Formula & Symmetry & Functional & Density [g/cm³] & Mean distance to the nearest neighbour [Å] & Lattice constant a [Å] & Lattice constant b [Å] & Lattice constant c [Å] & Mean distance from the Cd site to its 6 nearest neighbours [Å] \\
\hline
ZnCdSSe & Amm2, No. 38 & rev-vdW-DF2 & 5.756 & 2.565 & 3.692 & 3.524 & 12.81 & 2.795 \\